DFT results

We ran PBE0-D3(BJ)/SMD//B3LYP-D4 on aqueous Ga-N scission with OH⁻ as the etching species (Ga(OH)F(H2O)-NHGa(OH)2(H2O) cluster for GaN) (explicit solvation by 3 extra waters, 1 molar etchant, hydrolytic mechanism) (remark: this method missed its lab check; includes the metal's uptake of water; the metal may hold too few waters; forms with a further bridge, which can be much lower, were left out) and found that its Gibbs energy change ΔG for forming the prereaction complex from the separated reactants at 25 °C is -48.0 kJ mol⁻¹, its free energy change from the separate reactants to the Ga-N bond-breaking transition state at 25 °C is 8.3 kJ mol⁻¹ and its ΔG of the product complex vs. separated reactants (25 °C) is -58.1 kJ mol⁻¹. We ran LAK on r²SCAN geometries on GaSb (F-43m) at 6.25% S occupancy of the Sb site (1.1×10²¹ S atoms per cm³) (periodically arranged neutral impurities, cell dimensions from r2SCAN+rVV10 for the undoped crystal, no spin-orbit interaction) (remark: the same calculation in HSE06 missed its lab check; the band is ill-defined at some k-points; the Fermi level is uncertain; the sampled k-points may miss some valleys) and found that its Fermi energy measured from the top of the valence band is 1.197 eV and its shift of the absorption edge to higher energy is 0.491 eV. When the reaction Rh(CH2CHCHCH2)(Cp)* + H* → Rh(CH2CHCHCH2)* + CpH* on Rh(211) precovered with 11.2 H per nm² (in-plane cell area 1.78 nm²) is calculated with optB88-vdW//rev-vdW-DF2 (remark: the same calculation in rev-vdW-DF2 missed its lab check on clean surfaces' barriers; the barrier may be too low, as DFT didn't follow the whole path; DFT didn't follow the whole path), the ΔE‡ from the separately adsorbed reactants is 0.73 eV. When CdTe (F-43m) at a substitutional Cl doping level of 2.3×10²⁰ cm⁻³ (Te-site dopant fraction x = 1.56%) (periodically arranged neutral impurities, cell dimensions from r2SCAN+rVV10 for the undoped crystal, no spin-orbit interaction) is calculated with r²SCAN (remark: not checked against measurements), the doping-induced valence band edge shift (aligned at the host cores) is -0.026 eV, the spectral weight PKm(k) of the valence band edge state is 96 %, the proportion of the VBM wavefunction residing on Cl is 0.1 %, the EC(doped) − EC(undoped) with the host cores aligned is -0.084 eV, the retained spectral weight at the conduction band minimum (CBM) is 95 % and the CBM weight on Cl is 0.8 %. When Co incorporated on the La sublattice in hexagonal lanthanum oxide (P-3m1, #164) (defect charge +1, electron spin 5/2, point symmetry close to C_3v) is calculated with HSE06, the N↑ − N↓ summed over all Co atoms is 3.24 electrons, the N↑ − N↓ summed over all La atoms is 0.02 electrons and the N↑ − N↓ summed over all O atoms is 1.75 electrons. We ran ωB97M-V/SMD//B3LYP-D4 on the second intermediate in the aqueous cleavage of the Si-C bond of SiF3-C≡CH (a cluster model of a low-k film, as made or after a plasma) by water (3 further explicit waters, in pure water, associative path; at this point: adduct) and found that its WBI of the Si–C bond to the leaving group is 0.71, its IAO charge on the central Si atom is 1.93 e, its IAO atomic charge on the departing C atom is -0.48 e and its Si-O Wiberg bond order (new bond) is 0.67. We ran rev-vdW-DF2 on the band of the O-H stretch of hydrogen-bonded OH bonded to Si (one mode per cell) at the reacting site before the step O-HfCl2(OH)* + H2O → O-HfCl(OH)2* + HCl (earlier: HfCl4 binds at O-H and loses Cl as HCl, then H2O replaces the grafted group's Cl with OH, releasing HCl) on α-cristobalite SiO2(101) with 4.9 single silanols per nm² (1.6 nm² cell) (remark: not checked against measurements) and found that its infrared intensity I⊥ (per cell, field perpendicular to the surface plane) is 260 km/mol. When Ta in place of one Ni atom 5.2 Å below the ferromagnetic Ni(100) surface is calculated with rev-vdW-DF2 (remark: this method missed its lab check on pure metals), the formation energy of substitutional Ta on the Ni site, referenced to solid Ta and ferromagnetic solid Ni is -1.01 eV. When P incorporated on the O sublattice in zinc oxide (ZnO) (N↑ − N↓ equivalent to 1 μB at q = +6 and 0 μB at q = +5) is calculated with HISS (remark: it has rearranged away from the named sites; the same atoms are lower as another defect; an unsure charge correction; from an extrapolated curve; such barriers missed their lab check, and real ones can be far lower), the electron capture barrier Eb (classical, CCD, initial charge state q = +6) is 1.87 eV. We ran r²SCAN+rVV10 on an NbOI2-type monolayer of TiOBr2 (in a form with no polar shift, on its own relaxed lattice) (remark: not checked against measurements) and found that its relative energy vs. the polar state is 94.45 meV per 8-atom cell. We ran r²SCAN+rVV10 on a surface Ta atom (bonded to 10 Ta, and to 2 C of the adsorbate; level with the adsorbate-free surface's top heavy atom; one of 2 alike) beside intact adsorbed hexafluoroacetylacetone (enol) on clean Ta(110) surface (adsorbed at an areal density of 0.81/nm²) and found that its minimum Ta–Ta bond length is 2.76 Å, its d_max(Ta–Ta) is 3.51 Å, its minimum substrate–adsorbate bond length d(Ta–C) is 2.20 Å and its longest Ta–C bond length to the adsorbate is 2.41 Å. We ran r²SCAN+rVV10 on r²SCAN geometries on an Co atom dissolved interstitially in amorphous Na2Si2O5 (net charge -1, Fermi energy at midgap, cell average over ground-state sites) (remark: not checked against measurements; a learned potential made the glass) and found that its formation energy in the Co-rich limit (bulk Co reference) is 4.20 eV and its solution energy relative to a free Co atom is -0.69 eV.